First-principles data

AM05 predicts that Ni<sub>2</sub>Pd<sub>4</sub>Cu<sub>3</sub>In<sub>3</sub> (No. 156) (at 9 GPa) (remark: doubtful: the average over energy may be far from the value at the Fermi level itself, and can even change the other way) has a density of states within about 0.4 eV of the Fermi level of 0.535 states/eV per atom.
mBJ gives Li<sub>8</sub>WSe<sub>3</sub>O<sub>16</sub> (No. 3) (remark: doubtful) a hole mass (harmonic mean over directions) of 7.001 m_e.
PBEsol predicts that Cu6AlGe (P4/mmm) has an elastic constant C33 of 192.9 GPa, an elastic constant C44 of 85.55 GPa, a Poisson's ratio (Hill average) of 0.335, a longitudinal speed of sound in a polycrystal of 5.226 km/s, a transverse speed of sound in a polycrystal of 2.604 km/s and an elastic Debye temperature of 379.2 K.
r2SCAN gives ordered Ga<sub>2</sub>Sb<sub>1.5</sub>As<sub>3.5</sub> (No. 146) (at the lattice parameters of Ga<sub>4</sub>Al<sub>3</sub>As<sub>7</sub>) a density of states within about 0.4 eV of the Fermi level of 0.340 states/eV per atom.